Calculated properties

- SrPbNb2O8 (C2/m): mBEEF calculated smallest direct gap 3.146 eV